Calculated properties

When Sc5P3 [P63/mcm] is calculated with r2SCAN, the total magnetic moment per atom is 0.00 μB/atom.

We ran r2SCAN on CaScAgAu [P4mm] (remark: metallic, and in good metals electrons carry most of the heat) and found that its K/μ is 2.59, its longitudinal elastic wave velocity (v_l) is 3.67 km s⁻¹, its v_t is 1.85 km s⁻¹, its average speed of sound is 2.07 km s⁻¹, its Debye temp. is 221 K and its amorphous limit of the lattice thermal conductivity is 0.52 W m-1 K-1.